Simulation summary

compound & system & method & remark & result \\
\hline
amorphous ternary oxide containing indium and gallium in a mole ratio of 1 to 1 & O atom (bonded to 3 In and 1 Ga; 2.89 Å from the defect) at interstitial H (charge -1; as a hydroxyl; nearest metals In at 2.4 Å, Ga at 2.4 Å, Ga at 2.5 Å, Ga at 2.8 Å and Ga at 3.1 Å) & DFT-r2SCAN & such values missed their lab check; a learned potential made the glass; it may ionize in a larger cell; metals trap two of the electrons, and in HSE06 such forms are almost never as stable as charge +1 & ¹⁷O quadrupole coupling C_Q (eQV_zz/h) 4.16 MHz; asymmetry η_Q of the quadrupole coupling tensor 0.59 \\
amorphous oxide with a metal composition of In:Ga:Zn = 1:1:2 & O atom (bonded to 2 Ga and 1 Zn; 3.75 Å from the defect) at an O vacancy holding one H (charge +1; as H on metal; the missing O was bonded to 1 In and 2 Zn; nearest metals Zn at 1.9 Å, Zn at 1.9 Å, In at 2.8 Å, Ga at 3.2 Å and Ga at 3.4 Å) & DFT-r2SCAN & such values missed their lab check; a learned potential made the glass & ¹⁷O quadrupole coupling C_Q (eQV_zz/h) 4.51 MHz; asymmetry η_Q of the quadrupole coupling tensor 0.38 \\
amorphous ternary oxide containing gallium and zinc in a mole ratio of 1 to 1 & O atom (bonded to 2 Ga and 1 Zn; 3.23 Å from the defect) at an O vacancy (charge +2; the missing O was bonded to 2 Ga and 1 Zn; nearest metals Ga at 3.0 Å, Zn at 3.0 Å, Ga at 3.0 Å, Ga at 3.0 Å and Ga at 3.7 Å) & HSE06 on r2SCAN geometries & such values missed their lab check; a learned potential made the glass; includes a lasting rearrangement of the glass & ¹⁷O quadrupole coupling C_Q (eQV_zz/h) 5.35 MHz \\
amorphous ternary oxide containing indium and gallium in a mole ratio of 3 to 1 & O atom (bonded to 4 In; 2.74 Å from the defect) at an O vacancy holding two H (charge 0; as two H on metals; the missing O was bonded to 3 In and 1 Ga; nearest metals In at 2.1 Å, Ga at 2.2 Å, In at 2.3 Å, In at 2.4 Å and In at 3.3 Å) & DFT-r2SCAN & such values missed their lab check; a learned potential made the glass & ¹⁷O quadrupole coupling C_Q (eQV_zz/h) 2.09 MHz; asymmetry η_Q of the quadrupole coupling tensor 0.67 \\
amorphous In-Ga-Zn oxide (In:Ga:Zn = 2:1:2) & O atom (bonded to 3 In and 1 Zn; 3.00 Å from the defect) at an O vacancy (charge +2; the missing O was bonded to 1 In, 1 Ga and 2 Zn; nearest metals Ga at 2.1 Å, Zn at 2.4 Å, In at 2.6 Å, Zn at 2.8 Å and In at 3.1 Å) & HSE06 on r2SCAN geometries & such values missed their lab check; a learned potential made the glass; includes a lasting rearrangement of the glass & ¹⁷O quadrupole coupling C_Q (eQV_zz/h) 4.04 MHz \\
amorphous oxide with a metal composition of In:Ga:Zn = 3:1:1 & O atom (bonded to 4 In at 2.13 to 2.35 Å), undefected host, quenched structure no. 8 & LAK on r2SCAN geometries & such values missed their lab check; a learned potential made the glass & ¹⁷O quadrupole coupling C_Q (eQV_zz/h) 2.48 MHz \\
amorphous ternary oxide containing gallium and zinc in a mole ratio of 1 to 2 & O atom (bonded to 1 Ga and 2 Zn at 1.83 to 2.01 Å), undefected host, quenched structure no. 6 & LAK on r2SCAN geometries & such values missed their lab check; a learned potential made the glass & ¹⁷O quadrupole coupling C_Q (eQV_zz/h) 3.64 MHz \\
amorphous ternary oxide containing indium and gallium in a mole ratio of 1 to 5 & O atom (bonded to 3 Ga; 2.83 Å from the defect) at an O vacancy holding two H (charge 0; as two H on metals; the missing O was bonded to 3 Ga; nearest metals Ga at 2.0 Å, Ga at 2.1 Å, Ga at 2.5 Å, Ga at 3.4 Å and In at 3.5 Å) & HSE06 on r2SCAN geometries & such values missed their lab check; a learned potential made the glass & ¹⁷O quadrupole coupling C_Q (eQV_zz/h) 5.09 MHz \\